DFT results

formula; system; theory; remark; reaction barrier measured from the adsorbed reactant [eV]
the reaction Ru(EtCp)(dmpd)* → Ru(cyclo[C(CHCH3)CHCHCHCH])(dmpd)* + H* on Ru(0001) precovered with 10.1 H per nm²; 1.59 nm² cell, dmpd: 2,4-dimethylpentadienyl; RPBE//rev-vdW-DF2; "the search may have missed a lower arrangement of the layer; the reactant is unbound in this method, so this means little"; 1.10
reaction MoCp(CO)2* → Mo(CO)2* + (Cp)* on Mo(110); -; r2SCAN+rVV10//rev-vdW-DF2; "the same calculation in rev-vdW-DF2 missed its lab check; a much lower path may exist; DFT didn't follow the whole path"; 1.82